With MGGAC, we obtain for Cu3Sc3SiSe8 in P-4 an average electron effective mass of 0.96 mₑ.